DFT results

At the r²SCAN level, Ti6Sn2N (P-3m1, #164) shows a compression modulus of 131 GPa.
According to r²SCAN, Pr2Ni3Si5 (Ibam, #72) has a compression modulus of 133 GPa.
At the r2SCAN+U level, Cu2MoO4 (113) (Fddd, #70) (remark: perhaps lowered by a distortion) shows a surface energy γ of 0.2 J/m2.
According to r2SCAN+rVV10, ZnSc2O4 (100) (Fd-3m, #227) has a surface energy γ of 1.4 J/m2.
According to r²SCAN, V3Mn3Si2 (R3m, #160) has a mean atomic volume of 12 Å³/atom.
According to r2SCAN+rVV10, chalcopyrite magnesium silicon arsenide (116) has a surface energy γ of 1.0 J/m2.
At the r2SCAN0, of the electrons alone, at long wavelengths level, YPtF7 (P21, #4) shows an optical birefringence of 0.014 and a RI of 1.546.
According to r2SCAN+U, Li5Fe3Sb2O10 (P1, #1) has a D_calc of 4.88 g/cm³ and an E_hull (compound itself excluded from the hull) of 87 meV per atom.
At the at 0 K, r2SCAN level, Mg2HgS3 (Fdd2, #43) shows a largest clamped electro-optic coefficient of 5.50 pm/V, a max. n³r^S/ε (ε parallel to the field) of 6.12 pm/V and a maximum clamped electro-optic figure of merit n³r of 59.5 pm/V.
According to r²SCAN, ZnGe(SO4)3 (R3c, #161) has a total magnetic moment per atom of 0.0 Bohr magnetons per atom.
At the r2SCAN+U level, Ca8Fe5Al3O20 (P1, #1) shows a shear modulus G of 72 GPa and a Young's modulus of 184 GPa.
According to r²SCAN, Ba2CdAsP (130) (Cmc21, #36) has an ionisation energy of 3.2 eV.
According to r²SCAN, LaPd2Al3 (P6/mmm, #191) has a total magnetic moment per atom of 0.0 Bohr magnetons per atom.
At the r²SCAN level, Cd2SnGeP4 (I-4) shows a D_calc of 4.68 g/cm³, an E_hull (compound itself excluded from the hull) of 4 meV per atom and a cohesive energy E_c of 3.02 eV/atom.
According to r2SCAN+U, ZnFe(CO3)2 (R-3, #148) has a mean atomic volume of 10 Å³/atom.
At the the Bethe-Salpeter equation for an X-ray absorption spectrum (on r2SCAN's bands) level, Hf3O3N2 (Cmcm) shows a X-ray absorption cross section at the first maximum of the nitrogen K edge from the Bethe–Salpeter equation of 2.94 Mb.
According to r²SCAN, MgHg4Te5 (I-4m2, #119) has an EPC constant λ at a p-type doping level of 0.05 holes/atom (r2SCAN) of 0.167, a r2SCAN logarithmically averaged phonon energy ħω_log at a doping of 0.05 holes per atom of 5.2 meV, a T_c (anisotropic, r2SCAN, 0.05 holes/atom) of 0.0 K and a r2SCAN superconducting transition temperature at a doping of 0.05 holes per atom of 0.0 K.
According to r²SCAN, the (130) surface of Er5Pt2Tl4 (Pbam) has a surface energy γ of 1.1 J/m2.
According to the Boltzmann equation for a metal (r2SCAN, scaled by Ziman's formula, with PBEsol's spin-orbit correction), Ta4W3Ru (Im-3m) (spin-orbit: if heavy) has an electrical resistivity due to phonon scattering at 77 K in the Ziman approximation, using r2SCAN with any correction for spin-orbit interaction of 0.89 micro-ohm cm.
At the Boltzmann equation in r2SCAN level, PbTbCuSe3 (Pnma, #62) shows a r2SCAN BTE mode-averaged phonon linewidth normalized by frequency at 300 K of 8.32 %.
According to r2SCANh, Ag2BeGeSe4 (I-4) (remark: without LO-TO splitting) has an ω_max(Γ) of 467 cm-1.
According to r²SCAN, the (0001) surface of Cs2LiGa3F12 (R-3m) has a surface energy γ of 0.4 J/m2.
According to derived from AMSET without the carriers' screening of phonons (r2SCAN's bands fitted to HSE06's, with spin-orbit coupling), and from the phonons' Boltzmann equation (r2SCAN), MgZnS2 (Pna21) (temperature: 300) has a dimensionless figure of merit at 900 K, optimised over electron concentration, with the phonon thermal conductivity scaled from 300 K of 0.080.
At the r2SCAN's bands fitted to HSE06's (with spin-orbit coupling) level, ZrSiO3 (R-3, #148) shows an input bandgap (HSE06+SOC) of 2.36 eV.
At the r²SCAN level, MgAl2GeN4 (Pmn21, #31) shows a κ_ph,a (300 K, r2SCAN BTE) of 90.51 W/mK, a b-axis κ_l at T = 300 K obtained by solving the BTE with the r²SCAN functional of 84.68 W/mK, a c-axis lattice thermal conductivity at 300 K from the Boltzmann transport equation with r2SCAN of 90.40 W/mK, a phonon mean free path at which the normalized cumulative κ_L reaches 0.5 (BTE with r2SCAN, T = 300 K) of 345.7 nm, a r2SCAN-BTE orientationally averaged lattice thermal conductivity at 300 K in the isotopically pure limit of 97.26 W/mK and a four-phonon scattering fraction for heat-carrying modes at 300 K from the Boltzmann transport equation with r2SCAN of 1.7 %.
At the Boltzmann equation in r2SCAN+rVV10 level, Mg2Cd2TeSe3 (C2, #5) shows an off-diagonal share of the lattice thermal conductivity at 300 K from r2SCAN Boltzmann transport of 1.68 %, a r2SCAN+rVV10 anisotropy ratio (max/min) of the lattice thermal conductivity at 300 K of 1.1, a lattice thermal conductivity along the least conductive direction at 300 K (dispersion-corrected r2SCAN) of 4.20 W/mK, a mean phonon Γ/ω (r2SCAN+vdW, 300 K) of 1.4 % and an average lattice thermal conductivity at 300 K from the Boltzmann transport equation with r2SCAN of 4.39 W/mK.
At the r2SCAN+DMFT at 600 K with a fixed double counting, paramagnetic, with an assumed rate for phonons level, Fe5Cu4 (I4/mmm, #139) shows a dc resistivity ρ at T = 600 K (DMFT) of 106 micro-ohm cm and a Seebeck coefficient S of the paramagnetic phase at T = 600 K from DMFT of -7 μV K⁻¹.
At the r2SCAN+rVV10 level, SrSn3Se4 (R-3m, #166) shows a shear modulus G of 30 GPa and a Young's modulus of 77 GPa.
According to HSE06, Bi4ZnO9 (P2/c, #13) has a calculated direct band gap of 2.60 eV and a D_calc of 8.63 g/cm³.
At the HSE06 level, Ti2Si2O7 (C2/m) shows a calculated band-gap energy of 3.2 eV.
At the r2SCAN+rVV10 level, MgAg5Hg2 (Pbam, #55) shows a mean atomic volume of 18 Å³/atom.
According to r2SCANh, chalcopyrite-type NaPN2 (remark: without LO-TO splitting) has an ω_max(Γ) of 1132 cm-1.